Calculated properties

- orthorhombic Sr₃ZnGa₂ (Cmmm): DFT-r2SCAN states at the Fermi level 0.59 per eV per atom